Computed values

formula	space group	functional	result
orthorhombic CsClO4	-	r2SCAN	minimum chlorine–oxygen bond distance d_min 1.44 Å; minimum cesium–oxygen bond distance d_min 3.17 Å
MoCrMn4	F-43m	r2SCAN	reflectance at 450 nm 57 %; reflectance at 550 nm 57 %; reflectance at 633 nm 57 %; reflectance at 650 nm 57 %
hexagonal Sc3Ga	P6_3/mmc, #194	r2SCAN	modulus of rigidity 42.4 GPa; elastic modulus (E) 106 GPa; Poisson's ratio ν 0.25; density ρ 4.03 g/cm^3; bulk modulus B 70.5 GPa; universal anisotropy 0.08
triclinic KCoCrF6	P-1, #2	r2SCAN+U	energy above the ground-state hull 24 meV per atom; density ρ 3.19 g/cm^3